First-principles data

compound  symmetry  functional  enthalpy of mixing ΔH_mix from the P3m1 end members HgAsP and HgSbP [meV per atom]
Hg3Sb2AsP3  P31m  vdW-DF2  1.687